Computed values

## 1T-SnSe<sub>2</sub>, ε<sub>biax</sub> = -2% in the (0001) plane
vdW-DF results
lowest optical phonon frequency at Γ (imaginary shown as negative): 106.3 cm^-1

## GaAlP<sub>2</sub> [P3m1], under an applied pressure of 2 GPa
GFN1-xTB (tight binding) results
lowest optical phonon frequency at Γ (imaginary shown as negative): 62.32 cm^-1

## AgIn [C2/m], -1.5% biaxial strain in the (001) plane
PBEsol results
lowest optical phonon frequency at Γ (imaginary shown as negative): 65.94 cm^-1

## Ta<sub>2</sub>Si [I4/mcm], ε<sub>biax</sub> = -1% in the (100) plane
LDA results
lowest optical phonon frequency at Γ (imaginary shown as negative): 110.3 cm^-1

## CaCl<sub>2</sub> [Fm-3m], ε<sub>biax</sub> = +2% in the (001) plane
PBEsol results
lowest optical phonon frequency at Γ (imaginary shown as negative): 142.6 cm^-1
average ε<sub>∞</sub>: 3.173
polarization-averaged long-wavelength refractive index: 1.781
birefringence (n<sub>e</sub> − n<sub>o</sub>): -0.003
measured: unstrained CaCl2 (Pnnm): refractive index = 1.52 (at 589 nm, 298 K)

## HfTaC2 [P4/mmm]
PBEsol results
lowest optical phonon frequency at Γ (imaginary shown as negative): 162.3 cm^-1

## LaPd<sub>2</sub>Si<sub>2</sub> [I4/mmm]
PET-OMAD-S (machine-learned potential) results
lowest optical phonon frequency at Γ (imaginary shown as negative): 112.8 cm^-1

## LaIrP [I4<sub>1</sub>md], ε<sub>biax</sub> = -1.5% in the (110) plane
r²SCAN results
lowest optical phonon frequency at Γ (imaginary shown as negative): 78.93 cm^-1

## SnSi<sub>3</sub>C<sub>2</sub>Ge<sub>2</sub> [Cm]
GFN1-xTB (tight binding) results
lowest optical phonon frequency at Γ (imaginary shown as negative): 73.73 cm^-1

## fluorite MgF2 [Fm-3m], -3% uniaxial strain along [110]
PBEsol results
lowest optical phonon frequency at Γ (imaginary shown as negative): 206.2 cm^-1

## V4W4SnSi3 [P-43m]
PET-OMat-S (machine-learned potential) results
lowest optical phonon frequency at Γ (imaginary shown as negative): -121.6 cm^-1

## C, sheet, +2% uniaxial strain in its plane, at right angles to a shortest lattice vector
PBE results
lowest optical phonon frequency at Γ (imaginary shown as negative): 870.7 cm^-1

## HfO<sub>2</sub> [P4<sub>2</sub>/nmc], ε<sub>biax</sub> = +1.5% in the (001) plane
PBEsol results
remark: doubtful
lowest optical phonon frequency at Γ (imaginary shown as negative): 39.45 cm^-1

## MgZn<sub>5</sub>O<sub>6</sub> [R3]
PBEsol results
lowest optical phonon frequency at Γ (imaginary shown as negative): 93.84 cm^-1

## VTaC<sub>2</sub> [P-6m2]
SevenNet-l3i5 (machine-learned potential) results
lowest optical phonon frequency at Γ (imaginary shown as negative): 158.2 cm^-1

## SiCl<sub>3</sub> [C2/m]
MACE-MPA-0+D3(BJ) (machine-learned potential) results
lowest optical phonon frequency at Γ (imaginary shown as negative): 34.08 cm^-1